Simulation summary

With MACE-MPA-0 (machine-learned potential), we obtain for Cs2K2Na4Te3Se [Pm] a formation energy referenced to the P21/m phases of CsKNa2Te2 and CsKNa2Se2 of 9.164 meV/atom.
Calculations on CsKNa2TeSe [Pm] with HSE06 hybrid DFT yield a formation energy referenced to the P21/m phases of CsKNa2Te2 and CsKNa2Se2 of 9.487 meV/atom.